{"formula": "parallel bilayer of BN midway between Ab Bc and Ab Ca stacking", "case": "at +1% biaxial strain, sites lettered from the bottom, anions in capitals", "xc": "r2SCAN+rVV10", "remark": "not checked against measurements", "energy relative to Ab Bc stacking [meV per unit cell]": 4.72, "vdW gap d_vdW (atomic plane to atomic plane) [Å]": 3.334}